Simulation summary

Q: What does rev-vdW-DF2 on r2SCAN+rVV10 geometries give for the reaction Si-C + H2O → Si-OH + H-C of one molecule with one Si-C bond in Si32C16O48H32 model of organosilicate glass (SiCOH) in which one bridge in four is CH2 (at one 1.86 Å bond picked as typical, with the attacked Si bonded to 2 O and 2 C, and the leaving C to 2 H and 2 Si at angles of 108°, 110° and 118° to the bond) (remark: the same calculation in r2SCAN+rVV10 missed its lab check on reaction energies; the glass is a bond-switching model)?
A: The ΔE_r with respect to the isolated gas molecule and the empty glass host (exothermic if < 0) is -0.27 eV.

Task: estimate the r²SCAN result for an O atom (bonded to 1 In and 2 Ga; 3.28 Å from the defect) at an O vacancy holding two H (charge +2; as one H on metal and a hydroxyl; the missing O was bonded to 2 In and 1 Ga; nearest metals Ga at 1.9 Å, In at 2.0 Å, In at 2.3 Å, Ga at 3.3 Å and Zn at 3.6 Å) in non-crystalline InGaZnO4 formed by cooling at 3 kelvin per picosecond (remark: such values missed their lab check; a learned potential made the glass).
Answer: ¹⁷O QCC (C_Q) 6.04 MHz and asymmetry parameter η of the electric field gradient tensor 0.15

Task: estimate the rev-vdW-DF2//r2SCAN+rVV10 result for the reaction Hf(CO)* + CO(g) → Hf(CO)2* at a top Hf atom (originally bonded to already come out onto the surface, 6.3 Å from its site, and has 6 F) on F-terminated m-HfO2(-111) (18.3 F nm⁻²) (in a rebuilt form of the surface, 1.31 nm² cell) (remark: not checked against measurements; a state may be metastable; the surface has many rebuilt forms, and lower ones may exist; the surface is metastable, as it has a lower form).
Answer: reaction energy of ligand uptake -0.51 eV

Q: What does transition-state theory on rev-vdW-DF2//r2SCAN+rVV10 (no better than guessing on published processes) give for the initial uptake of triethylaluminium after the inhibitor (dimethylamino)trimethylsilane (100 Pa; a full layer wherever it stays) on clean ruthenium (0001) versus OH-terminated amorphous SiO2 (4.1 OH/nm²) (precursor at 10 Pa) (remark: this method missed its lab check on sticking probabilities; first steps on ideal surfaces, not a film's selectivity; one patch of a glass that a learned potential made; the slab has a lower form; this approach missed its lab check on selectivity; uptake on Ru(0001) is rough; uptake on SiO2 may be too high)?
A: The log10(R_Ru(0001)/R_SiO2) for uptake at 150 °C is 12.9 and the log10(R_Ru(0001)/R_SiO2) for uptake at 250 °C is 10.1.

Task: estimate the r2SCAN-D4//ωB97X-D3(BJ) result for the gas-phase dissociative ionization e⁻ + TaF5(NHMe2) → TaF4(NHMe2)⁺ + F + 2 e⁻ (remark: not checked against measurements).
Answer: 0 K thermochemical threshold energy 12.52 eV

Q: What does HSE06 ΔSCF on r2SCAN+rVV10 geometries give for a surface Al atom (bonded to F and 4 O, and to Br of the adsorbate; 1.8 Å below the adsorbate-free surface's top heavy atom) beside intact adsorbed HBr on amorphous Al2O3 with 7.2 F per nm² (coverage 0.90 per nm²) (remark: its lab check passed, but had no case like this; one small patch, and a learned potential made the glass; the surface is metastable, as it has a lower form; its calibration, in a metal, may not carry over; a bond of the surface opens)?
A: The Al 2p3/2 XPS binding energy referred to the vacuum level of the surface before adsorption and calibrated to a single measured peak is 81.85 eV.

Q: What does r2SCAN+rVV10 give for Si-for-Al substitution at the (10-10) 180° domain wall of wurtzite-structure AlN (the zigzag inversion boundary IDB*, charge +1, one defect per 93 Å² of wall, wall moving held flat) (remark: not checked against measurements; uncorrected for its images' field, which can attract the wall)?
A: The E_a for the wall step through the defect, easier direction is 3.595 eV, the migration barrier for the domain-wall step through the defect, harder direction is 3.730 eV, the overall energy barrier for the domain wall to pass the defect, easier direction is 3.636 eV and the overall energy barrier for the domain wall to pass the defect, harder direction is 3.730 eV.

Task: estimate the r2SCAN+rVV10 result for a rhombohedrally stacked H-MoTe2 bilayer (AbA/BcB from bottom to top) (at +4% biaxial strain, sites lettered from the bottom, anions in capitals) (remark: not checked against measurements).
Answer: computed energy band gap 0.40 eV

Task: estimate the harmonic transition-state theory on optB88-vdW//rev-vdW-DF2 result for the transfer of one nitrogen atom from adsorbed MoONCl3 to the Mo/N-terminated β-Mo2N(001) surface to leave adsorbed MoOCl3 (remark: the same calculation in rev-vdW-DF2 missed its lab check on barriers; the saddle has no imaginary mode on a rigid slab; the program warned about an electronic state).
Answer: log10 k_f(200 °C) in s⁻¹ -3.8, log10 k_f(300 °C) in s⁻¹ -0.9, log10 k_f(400 °C) in s⁻¹ 1.1 and log10 of the reverse rate constant in s⁻¹ at 300 °C, per site at unit coverages -13.0

Task: estimate the HISS result for V_O in a-In-Ga-Zn-O (In:Ga:Zn = 5:1:6) (162-atom sample no. 4) (remark: a learned potential made the glass; not checked against measurements).
Answer: long-range migration barrier from the lowest-energy site, charge state +2 1.35 eV

Task: estimate the HSE result for substitutional boron on the aluminum site (BAl) in AlAs4In3 [P-43m] (an ordered alloy, with the pure elements as reservoirs) (remark: not checked against measurements).
Answer: defect formation enthalpy with the Fermi energy at midgap 2.42 eV, defect charge state q (E_F at midgap) 0.00 e and formation energy at the VBM for charge state 0 2.42 eV

Task: estimate the r²SCAN result for substitutional tungsten on the silicon site (WSi) in beta-CSi (remark: the spin is unsure).
Answer: number of unpaired spins in charge state +2 0.0, number of unpaired spins in charge state +1 1, number of unpaired spins in charge state 0 2, μ_W in the PAW sphere at defect charge state q = +1 0.76 μB and μ_W in the PAW sphere at defect charge state q = 0 1.52 μB

Q: What does HSE06 on r2SCAN+rVV10 geometries give for Pca2₁ Hf0.5Zr0.5O2 with 6.25% Al on cation sites, compensated by vacancies on 1.56% of O sites (stress-free, one quasi-random Hf15Zr15Al2O63 cell, uniform polarization reversal through the tetragonal structure) (remark: the tetragonal structure is distorted)?
A: The computed energy band gap (at the transition state) is 5.18 eV.

Task: estimate the ωB97M-V//ωB97X-D3(BJ) result for formation of the Br⁺ fragment ion from gaseous WBr4⁺ by neutral loss of WBr3 (remark: not checked against measurements).
Answer: 0 K dissociation energy 6.85 eV

Task: estimate the r²SCAN result for substitutional phosphorus on the aluminum site (PAl) in AlN (in its lowest form at each charge) (remark: not checked against measurements).
Answer: P_min (q = +2, E_F at VBM), lowest principal value of the elastic dipole tensor P_ij (P > 0 for expansion) -12.4 eV, middle eigenvalue of the elastic dipole tensor, charge state +2, E_F at the valence band maximum (positive for lattice expansion) -12.4 eV and largest eigenvalue of the defect force-dipole tensor at charge +2, with the Fermi level at the valence band edge (positive when the defect expands the lattice) 6.9 eV

Q: What does ωB97M-V//ωB97X-D3(BJ) give for the gas-phase dissociation CF3CF=CH2 → CF3 + CH2=CF (parent molecule: 2,3,3,3-tetrafluoropropene) (remark: not checked against measurements)?
A: The dissociation energy at 0 K is 4.66 eV.

Q: What does r2SCAN-D4/SMD//B3LYP-D4 give for the aqueous cleavage of the Ge-Ge bond of GeH2(GeH3)-GeH3 (a cluster model of germanium) by HF with acetic acid (3 further explicit waters, etchant at 1 mol/L, its parts already together, direct path with no adduct) (remark: this method missed its lab check)?
A: The Gibbs free energy of the reactant complex relative to the separated reactants at 25 °C is 28.4 kJ/mol, the Gibbs energy of activation Δ‡G at 25 °C referenced to the separated reactants (Ge–F bond making, Ge–Ge bond breaking, 2 hydrogen transfers) is 151.9 kJ/mol and the product-complex free energy at 25 °C, referenced to the free reactants is 39.4 kJ/mol.

Task: estimate the r2SCAN+rVV10 result for one NO molecule in a-C:H (36 at.% H, C96H54) (remark: not checked against measurements; the glass is a bond-switching model; the search can miss sites where the gas takes an electron or reacts).
Answer: E_sol (most stable site, vs. free gas, < 0 if bound, median of 5 cells) -0.38 eV and E_sol + ΔZPE (lowest-energy site, free-gas reference, negative if bound, median of 5 cells) -0.37 eV

Q: What does r2SCAN ΔSCF give for an O atom (neighbours Zn at 1.90 Å (which has 4 O), In at 2.13 Å (6 O), In at 2.15 Å (5 O); 3.86 Å from the defect) at an O vacancy holding one H (charge -1; as H on metal; the missing O was bonded to 3 In and 1 Ga; nearest metals Ga at 1.6 Å, In at 2.2 Å, In at 2.4 Å, In at 2.5 Å and Ga at 3.4 Å) in a-In–Ga–Zn–O with cation ratio In:Ga:Zn = 2:1:2 (remark: not checked against measurements; a learned potential made the glass; it may ionize in a larger cell; metals trap two of the electrons, and in HSE06 such forms are almost never as stable as charge +1; includes a lasting rearrangement of the glass; without the cell's charged background, about 0.2 eV higher per unit of positive charge)?
A: The O 1s chemical shift in binding energy, referenced to the average of all O sites in the defect-free film is -0.72 eV.

Task: estimate the r2SCAN+rVV10 result for P on S's site in free-standing monolayer 1T-SnS2 (remark: not checked against measurements).
Answer: formation energy when neutral (from black P and α-S) 2.39 eV

Q: What does HSE06 on r2SCAN geometries give for a Ga atom (with a share of the trapped electrons; neighbours O at 1.84, 1.88 and 1.91 Å; nearest metal In at 2.86 Å; 1.61 Å from the defect) at an O vacancy holding one H (charge -1; as H on metal; the missing O was bonded to 3 In; nearest metals Ga at 1.6 Å, In at 2.1 Å, In at 2.1 Å, In at 2.2 Å and In at 3.9 Å) in a-In–Ga–Zn–O with cation ratio In:Ga:Zn = 10:1:1 (remark: such values missed their lab check; a learned potential made the glass; it may ionize in a larger cell; metals trap two of the electrons, and in HSE06 such forms are almost never as stable as charge +1; the sign means little, as η is near 1)?
A: The ⁷¹Ga quadrupole coupling C_Q (eQV_zz/h) is -13.1 MHz and the asymmetry parameter η of the electric field gradient tensor is 0.90.

Task: estimate the LAK with a full core hole on r2SCAN geometries result for an O atom (neighbours In at 2.03 Å (which has 6 O), In at 2.07 Å (5 O), In at 2.08 Å (5 O)) in amorphous In-Ga-Zn oxide (In:Ga:Zn = 4:2:3) (defect-free, quenched sample 1, 1 eV broadening, energy scale calibrated to ZnO's measured peak) (remark: not checked against measurements; a learned potential made the glass).
Answer: X-ray absorption cross-section σ at O K-edge peak 1 of 3 0.98 Mb, O K-edge XAS peak cross-section (peak 2 of 3) 0.63 Mb and O K-edge XAS peak height (absolute cross section, 3rd of 3 peaks) 0.66 Mb

Q: What does HSE give for interstitial H near the interface of amorphous HfO2 on amorphous SiO2 (2.5 Å into the amorphous SiO2 from interface 2, bonded to 1 O at charge +1, bonded to 1 Si at charge -1) (remark: one site in one model; a metastable level; includes a wider rearrangement of the stack; the H stays a proton, with its electrons on the stack's own atoms; this method missed its lab check)?
A: The ε(+1/0) − E_VBM, a-HfO2 is 4.95 eV, the trap depth below the conduction band of amorphous HfO2, +1/0 transition is 0.61 eV, the ε(+1/0) − E_VBM, a-SiO2 is 5.44 eV and the trap depth below the conduction band of amorphous SiO2, +1/0 transition is 2.03 eV.

Q: What does rev-vdW-DF2 give for BO/Mo(110)?
A: The net QTAIM charge on the adsorbate is -0.92 e, the change in work function due to adsorption of one adsorbate per 1.12 nm² is 0.13 eV and the highest-frequency harmonic mode of the adsorbate is 1285 cm^-1.

Q: What does optB88-vdW//r2SCAN+rVV10 give for tris(acetylacetonato)ruthenium adsorbed on a full inhibitor layer of bis(dimethylamino)dimethylsilane (bound by SiMe2(NMe2)2 + H* → SiC4H12N* + C2H7N; 0.7 per nm²) on methylated amorphous SiO2 (a model of SiOCH), with 2.8 Si-CH3 and 1.4 OH per nm² (1.45 nm² cell) (remark: not checked against measurements; crowded by its periodic images; one patch of a glass that a learned potential made; the slab may have a lower form)?
A: The non-dissociative adsorption energy (negative if bound) is -1.43 eV.

Task: estimate the optB88-vdW//rev-vdW-DF2 result for the elementary step CF* -> C* + F* on the Ir(111) surface (remark: the same calculation in rev-vdW-DF2 missed its lab check).
Answer: forward barrier E_a,fwd, referenced to the adsorbed reactant 1.55 eV

Task: estimate the r²SCAN result for [100](010) slip in Si2W [I4/mmm] (between atomic planes 1.61 Å apart).
Answer: magnitude of the slip vector 3.211 Å

Task: estimate the r2SCAN+rVV10 result for MoCl5 adsorbed on a full inhibitor layer of HCOOH (bound by HCOOH + NH2* → CHO2* + NH3; 4.3 per nm²), less one molecule per cell, on NH2/NH-terminated amorphous Si3N4 (4.3 NH2/nm², 4.3 NH/nm²) (1.16 nm² cell) (remark: not checked against measurements; one patch of a glass that a learned potential made; the slab has a lower form).
Answer: non-dissociative adsorption energy (negative if bound) -1.28 eV

Task: estimate the LAK on r2SCAN geometries result for an O atom (bonded to 4 Zn; 2.91 Å from the defect) at interstitial H (charge +1; as a hydroxyl; nearest metals Zn at 2.5 Å, Zn at 2.6 Å, In at 2.6 Å, In at 2.6 Å and Zn at 2.8 Å) in a-InZnO (In:Zn = 1:2) (remark: such values missed their lab check; a learned potential made the glass).
Answer: ¹⁷O QCC (C_Q) -0.98 MHz

Q: What does PBE0-D3(BJ)//ωB97X-D3(BJ) give for the gas-phase proton-transfer reaction MoF6 + H2O2 → Mo(OOH)F5 + HF (remark: the same calculation in ωB97M-V missed its lab check on transition metals' reaction enthalpies)?
A: The Δ_rH(298 K) is -6.6 kJ/mol.

Q: What does transition-state theory on r2SCAN+rVV10 (no better than guessing on published processes) give for the initial uptake of HfCl4 after the inhibitor trimethoxy(phenyl)silane (100 Pa; a full layer wherever it stays) on clean copper (111) versus OH-terminated amorphous HfO2 (6.7 OH/nm²) (precursor at 10 Pa) (remark: this method missed its lab check on sticking probabilities; first steps on ideal surfaces, not a film's selectivity; one patch of a glass that a learned potential made; the limits are for a further step that takes 1 s or no time; this approach missed its lab check on selectivity; uptake on HfO2 is rough)?
A: The lower bound on log10 of the ratio of uptake rates, Cu(111) to HfO2, at 150 °C is 7.5, the lower bound on log10 of the ratio of uptake rates, Cu(111) to HfO2, at 250 °C is 4.1, the lower bound on log10 of the ratio of uptake rates, Cu(111) to HfO2, at 350 °C is 1.8, the log10(uptake rate on Cu(111) / uptake rate on HfO2) at 150 °C, upper limit is 10.6, the log10(uptake rate on Cu(111) / uptake rate on HfO2) at 250 °C, upper limit is 9.6 and the log10(uptake rate on Cu(111) / uptake rate on HfO2) at 350 °C, upper limit is 9.0.

Task: estimate the RPA on r2SCAN's orbitals result for an K atom dissolved interstitially in amorphous Si4O5N2 (charge +1, mean over cells) (remark: not checked against measurements; a learned potential made the glass; from 1 of 2 cells).
Answer: change from r2SCAN in the barrier to migrate 10 Å from the lowest site -0.02 eV